First-principles data

Formula	Functional	Remark	Result
Imma Zn₂SnO₄(010) [spinel (110)] on a Pn3̄m Cu₂O(110) substrate	r2SCAN+rVV10	-	work of separation 1.43 J/m²; shortest distance across 1.88 Å; interface dipole 0.127 eV
R-3m MoB2(10-14) on P-4m2 AlGaAs2(100) [zincblende (110)]	r2SCAN+rVV10	this method failed a lab check: work of separation	work of separation 1.58 J/m²
I4̄2d CaGeN₂(001) on an I4̄2d ZnGeAs₂(100) substrate	r2SCAN+rVV10	-	work of separation 1.55 J/m²; shortest distance across 1.80 Å; interface dipole -0.892 eV
Pnma HfSi(110) on an Im3̄m W(110) substrate	r2SCAN+rVV10	-	work of separation 4.21 J/m²; shortest distance across 2.46 Å; contact potential -0.876 eV
Pnnm CuSe₂(010) on a Fm3̄m Au(111) substrate, lattice match 2	r2SCAN+rVV10	-	work of separation 1.04 J/m²; shortest distance across 2.54 Å; contact potential -0.0952 eV
Im3̄m Ir₃Ge₇(100) on an I4̄2m Cu₂CdGeTe₄(001) substrate	r2SCAN+rVV10	this method failed a lab check: work of separation	work of separation 1.06 J/m²
I4̄2d AgInSe₂(110) on a Pm3̄m BaSnO₃(110) substrate	r2SCAN+rVV10	-	work of separation 1.28 J/m²; shortest distance across 2.18 Å; interface dipole 0.631 eV
Fm3̄m PbF₂(110) on a F4̄3m GaAs(110) substrate	r2SCAN+rVV10	-	work of separation 0.854 J/m²; shortest distance across 1.91 Å; interface dipole -1.43 eV
P4̄m2 InGaSb₂(100) [zincblende (110)] on a P6₃22 BaAl₂O₄(0001) substrate	r2SCAN+rVV10	-	work of separation 0.642 J/m²; shortest distance across 2.29 Å; interface dipole 0.719 eV
P4̄m2 HgCdTe₂(100) [zincblende (110)] on a P4₂/nmc ZrO₂(101) substrate, lattice match 3	r2SCAN+rVV10	-	work of separation 0.515 J/m²; shortest distance across 2.26 Å; interface dipole 0.0928 eV
P-421m BaS3(001) on Fm-3m MgO(100)	r2SCAN+rVV10	-	work of separation 0.320 J/m²; shortest distance across 2.78 Å; interface dipole -0.161 eV
P6/mmm YB₂(101̄1) on a P2₁2₁2 As₂SO₆(001) substrate	r2SCAN+rVV10	this method failed a lab check: work of separation	work of separation 1.52 J/m²